Calculated properties

formula	space group	system	method	remark	result
Zr$_{2}$Ta$_{2}$WC$_{5}$	Cm	-	HSE06	-	density of states within about 0.4 eV of the Fermi level 0.231 states/eV per atom
WC-type NbN	-	zinc-on-niobium substitution, 5.56% Zn	r²SCAN	-	density of states within about 0.4 eV of the Fermi level 0.216 states/eV per atom
Ru$_{3}$CuAl$_{4}$	P4/mmm	zinc-on-aluminum substitution, 25% Zn	HSE06	-	density of states within about 0.4 eV of the Fermi level 0.423 states/eV per atom
MoPd5CuAg	Fmm2	-	PBEsol	doubtful: it relaxed to a cell whose proportions differ from the given one's by over 8%	density of states within about 0.4 eV of the Fermi level 0.763 states/eV per atom; energy of mixing from MoPd5Ag2 and MoPd5Cu2 in the I4/mmm structure 17.71 meV/atom
ordered Sn$_{0.4375}$Si$_{0.0625}$Ge$_{0.5}$	Cm	-	PBEsol	-	density of states within about 0.4 eV of the Fermi level 0.152 states/eV per atom
CaZn$_{4}$Si$_{3}$	P4/mmm	neutral vacancy on the zinc sublattice, 32-atom cell	HSE03	-	density of states within about 0.4 eV of the Fermi level 0.197 states/eV per atom
HfTaC$_{2}$	R$\bar{3}$m	neutral vacancy on the hafnium sublattice, 28-atom cell	WC	-	density of states within about 0.4 eV of the Fermi level 0.215 states/eV per atom
Ta$_{2}$MnOs	P4/mmm	-	PBEsol	-	density of states within about 0.4 eV of the Fermi level 0.828 states/eV per atom; spin polarisation near the Fermi level 19.65 %; largest spin moment on one atom 0.286 μB